Compound & Case & Theory & Remark & Result \\
\hline
a free-standing (101) film of 2 cation layers cut from tetragonal (P42/nmc) Hf0.5Zr0.5O2 & indexed on a 3.6 × 3.6 × 5.2 Å cell, Hf and Zr in alternate planes, in-plane lattice relaxed, with areas as cut, bare & r2SCAN+rVV10 & not checked against measurements; the film left that phase as it relaxed, and what it became depends on the search; the k-mesh can miss a band edge & average ionization potential of the two surfaces 7.79 eV; average electron affinity (EA) of the top and bottom surfaces 3.10 eV; theoretical band gap Eg (counting any surface states) 4.7 eV \\
vacuum-separated ZrO2 (110) slab containing 6 cation planes and constructed from the tetragonal structure (space group P42/nmc) & top and bottom surfaces each with 2 additional O bonded as peroxide per 26 Å² in-plane cell, indices in the 3.6 × 3.6 × 5.2 Å basis & one-shot HSE06 on r2SCAN+rVV10 orbitals and geometries & this method missed its lab check; the k-mesh can miss a band edge & ionization energy from the bulk VBM averaged over both surfaces 9.16 eV \\
a free-standing (011) film of 8 cation layers cut from polar orthorhombic (Pca21) HfO2 & polar axis c, with 2 × (F⁻ added on the positive face and O replaced by F on the negative face) per 37 Å² cell & HSE06 on r2SCAN+rVV10 geometries & this method missed its lab check; it may have no barrier to the lower form; only metastable; the k-mesh can miss a band edge & ionisation energy from the bulk band edge (polarisation's positive face) 6.98 eV; IP (bulk VBM, P⁻ surface) 6.58 eV \\